DFT results

Ba2SnO4 (barium orthostannate) [I4/mmm] was studied in DFT-PBE, where its εs equals 19.8.